Simulation summary

| Formula | Space group | Theory | ρ [g/cm^3] | ΔE vs. competing phases [meV per atom] | Cohesive energy [eV/atom] | N(EF) [per eV per atom] |
|---|---|---|---|---|---|---|
| Mg16Co15PdGe16 | No. 121 | r2SCAN meta-GGA | 5.70 | 12 | 3.65 | 0.50 |